Calculated properties

formula	system	functional	remark	result
S at the (11-21)[1-100] symmetric tilt grain boundary in hcp Ru	Ru-site substitution, solute areal density 4.77 nm⁻²	r²SCAN + Landauer transport	this method missed its lab check on pure metals' clean boundaries; may not be converged	solute-induced increase in specific grain boundary resistance 0.431 fΩ m²; areal resistance 0.827 fΩ m²; electron reflection coefficient R (mean) 56.5 %; Landauer conductance divided by cross-sectional area 0.6833 ×10¹⁵ S/m²
Si at the Σ3(112)[1-10] symmetric tilt GB in fcc Ir	Ir-site substitution, solute areal density 5.52 nm⁻²	LAK + Landauer transport	the same calculation in r2SCAN missed its lab check on pure metals' clean boundaries; may not be converged	solute-induced increase in specific grain boundary resistance 0.22 fΩ m²; areal resistance 0.823 fΩ m²; electron reflection coefficient R (mean) 61.8 %; Landauer conductance divided by cross-sectional area 0.7512 ×10¹⁵ S/m²
W impurity in a Σ13 [001](510) symmetric tilt boundary of BCC Mo	Mo-site substitution, solute areal density 3.95 nm⁻²	LAK + Landauer transport	the same calculation in r2SCAN missed its lab check on pure metals' clean boundaries; the solute hardly binds there; the solute's site lies off the boundary plane; may not be converged	solute-induced increase in specific grain boundary resistance 0.027 fΩ m²; areal resistance 0.651 fΩ m²; electron reflection coefficient R (mean) 43.8 %; Landauer conductance divided by cross-sectional area 0.6720 ×10¹⁵ S/m²
C_i at the Σ3 (112)[1-10] STGB in CsCl-type NiAl	solute coverage of 2.49 nm⁻²	r²SCAN + Landauer transport	this method missed its lab check on pure metals' clean boundaries	solute-induced increase in specific grain boundary resistance 0.22 fΩ m²; areal resistance 0.510 fΩ m²; electron reflection coefficient R (mean) 34.8 %; Landauer conductance divided by cross-sectional area 0.6823 ×10¹⁵ S/m²
B at the Σ5 (210)[001] symmetric tilt grain boundary in fcc Cu	at interstitial sites, 3.5 atoms nm⁻² of solute	LAK + Landauer transport	the same calculation in r2SCAN missed its lab check on pure metals' clean boundaries; may not be converged	solute-induced increase in specific grain boundary resistance 0.159 fΩ m²; areal resistance 0.304 fΩ m²; electron reflection coefficient R (mean) 26.0 %; Landauer conductance divided by cross-sectional area 0.8547 ×10¹⁵ S/m²
Ru substituting for Al at the asymmetric 52.2° grain boundary (3 -4 0)/(2 -11 10) (Σ75) in CsCl-type RuAl	lowest arrangement found, 3.0 antisite atoms per nm²	r²SCAN + Landauer transport	this method missed its lab check on pure metals' clean boundaries; includes any change in the boundary's own structure; without spin, though a magnetic state lies lower	solute-induced increase in specific grain boundary resistance 0.243 fΩ m²
S at the Σ5 (210)[001] symmetric tilt grain boundary in fcc Rh	at interstitial sites, 6.19 atoms nm⁻² of solute	PBEsol + Landauer transport	the same calculation in r2SCAN missed its lab check on pure metals' clean boundaries; the solute changed the boundary's structure; may not be converged	solute-induced increase in specific grain boundary resistance 0.528 fΩ m²; areal resistance 0.846 fΩ m²; electron reflection coefficient R (mean) 66.4 %; Landauer conductance divided by cross-sectional area 0.7855 ×10¹⁵ S/m²
Σ5 (310)[001] symmetric tilt grain boundary in L1_2-type Al3Sc doped with interstitial boron	solute coverage of 0.95 nm⁻²	PBEsol + Landauer transport	the same calculation in r2SCAN missed its lab check on pure metals' clean boundaries; may not be converged	solute-induced increase in specific grain boundary resistance 0.13 fΩ m²; areal resistance 1.88 fΩ m²; electron reflection coefficient R (mean) 52.3 %; Landauer conductance divided by cross-sectional area 0.2775 ×10¹⁵ S/m²
Mo-for-Ni substitution at the (110) twin boundary of MnP-structure NiSi	solute coverage of 1.47 nm⁻²	LAK + Landauer transport	the same calculation in r2SCAN missed its lab check on pure metals' clean boundaries; may not be converged	solute-induced increase in specific grain boundary resistance 0.43 fΩ m²; areal resistance 1.62 fΩ m²; electron reflection coefficient R (mean) 49.3 %; Landauer conductance divided by cross-sectional area 0.3040 ×10¹⁵ S/m²
Co substituting for Si at the asymmetric 61.9° grain boundary (1 -5 5)/(-7 -1 1) (Σ17) in fluorite CoSi2	lowest arrangement found, 1.98 antisite atoms per nm²	r²SCAN + Landauer transport	this method missed its lab check on pure metals' clean boundaries; includes any change in the boundary's own structure; may depend on the cell's size; without spin, though a magnetic state lies lower; may not be converged	solute-induced increase in specific grain boundary resistance 0.020 fΩ m²